When Tl2YNpSe4 (space group P2/m) is calculated with r2SCAN+rVV10, the ΔE to next VB (same spin) is 0.30 eV.